First-principles data

formula & symmetry & system & method & remark & result \\
\hline
the gas-phase dissociative electron attachment e⁻ + Te(NH2)2 → Te(NH2) + NH2⁻ & - & - & PBE0-D3(BJ)//ωB97X-D3(BJ) & not checked against measurements & thermochemical threshold energy at 0 K 1.70 eV \\
HfCl$_{4}$ bound to the Si-terminated (210) face of HfSi (unit cell with b < c < a) & - & - & rev-vdW-DF2 & - & zero-point energy change on adsorption 0.03 eV; net Bader charge on the adsorbate -0.67 e; work function change on adsorption (one adsorbate per 1.07 nm²) 0.71 eV; highest harmonic wavenumber of the adsorbate 337 cm-1 \\
gas-phase dissociative electron attachment e⁻ + Ru(C4H6)(CO)3 → Ru(CO)3⁻ + 1,3-C4H6 & - & ligand: butadiene & ωB97M-V//ωB97X-D3(BJ) & not checked against measurements & thermochemical threshold energy at 0 K 1.19 eV \\
a free-standing (111) film of 5 cation layers cut from non-polar orthorhombic (Pbcn) HfO2 & - & indexed on a 4.9 × 5.7 × 5.2 Å cell, with 2 × (O replaced by 2 F) on each face per 48 Å² cell & one-shot HSE06 on r2SCAN+rVV10 orbitals and geometries & this method missed its lab check; the k-mesh can miss a band edge & ionisation energy (from the bulk band edge, mean of both faces) 9.93 eV \\
HfZrO$_{4}$ (hafnium zirconate) & Pc & H$_\text{i}$-H$_\text{i}$ pair, polar orthorhombic phase, Hf and Zr in alternate (001) planes, charge -1, spin 1/2, about C1 symmetry, nucleus: O with 2 Zr at 2.05 to 2.18 Å, 1 Hf at 2.10 Å and 1 H at 2.25 Å, 2.18 Å from the atom with the most spin & hybrid DFT (HSE06) & this charge is never the stable one & isotropic ¹⁷O hyperfine coupling a -6.55 MHz; axial ¹⁷O hyperfine coupling b (A∥ = a + 2b) -4.83 MHz; quadrupole coupling eQVzz/h of ¹⁷O 1.65 MHz; field-gradient asymmetry η 0.78; net spin on the atom (in its Voronoi cell) 0.033 electrons; net s spin on the atom (in its PAW sphere) 0.001 electrons \\
F on O's site in amorphous InGaZnO4 (cooled at 270 K/ps) & - & at an O site originally bonded to Ga at 1.88 Å, Ga at 1.91 Å, Zn at 2.09 Å, In at 2.28 Å & hybrid DFT (HSE06) & a learned potential made the glass; not checked against measurements; one site in one model; may include the glass's own relaxation; the ion has left its site, so it's more like an interstitial near a neutral vacancy; includes a lasting rearrangement of the glass & transition level below conduction band (+1/-1) -0.62 eV \\
gas-phase dissociation ZnEt2(OMe2)⁺ → ZnEt(OMe2)⁺ + C2H5 & - & - & ωB97M-V//ωB97X-D3(BJ) & not checked against measurements & dissociation energy at 0 K 0.65 eV \\
perovskite SrTiO$_{3}$ with 1 W substituting for Ti and 1 Sr vacancy per 8 formula units & - & lowest arrangement found, stress-free, space group R3, pseudocubic axes a ≤ b ≤ c & r2SCAN+rVV10 & not checked against measurements; the cell is polar, so this may be a frozen ferroelectric's response; omits the quantum motion that keeps real SrTiO3 non-polar; includes local shifts around the defects & ionic polarization from formal charges 12.6 μC/cm² \\
HF attack on Si(OH)$_{3}$-CH$_{2}$SiH$_{3}$ (a cluster representing SiC or SiCO) in water leading to Si–C cleavage & - & no further explicit waters, etchant at 1 mol/L, a second alternative to the lowest path found, dissociative path & r2SCAN-D4/SMD//B3LYP-D4 & this method missed its lab check & Gibbs energy barrier at 25 °C (largest rise from the reactants or any minimum reached first) 142.8 kJ/mol \\
tetragonal (P42/nmc) ZrO2 with Mg on 3.12% of the cation sites and compensating vacancies on 1.56% of the O sites & - & clamped to the polar phase's (111) plane at +1% biaxial strain, in its own lowest orientation, one quasi-random Zr31MgO63 cell & HSE06 on r2SCAN+rVV10 geometries & the same calculation in r2SCAN+rVV10 missed its lab check & energy relative to the polar Pca21 film 18.5 meV per formula unit \\
α-aluminum(III) oxide & R$\bar{3}$c & H$_\text{O}$ defect & r2SCAN with HSE06 band edges & the carriers may be the host's own; a further charge may be stable; this method missed its lab check & highest stable charge 1 e; lowest stable charge -1 e \\
amorphous In-Ga-Zn-O (In:Ga:Zn = 2:1:2) & - & O atom (bonded to 2 In and 2 Ga; 2.88 Å from the defect) at an O vacancy holding one H (charge +1; as H on metal; the missing O was bonded to 1 In, 1 Ga and 2 Zn; nearest metals Zn at 2.0 Å, Zn at 2.0 Å, Ga at 2.2 Å, In at 2.9 Å and Zn at 3.1 Å) & LAK on r2SCAN geometries & such values missed their lab check; a learned potential made the glass; includes a lasting rearrangement of the glass & quadrupole coupling C_Q of ¹⁷O -2.65 MHz \\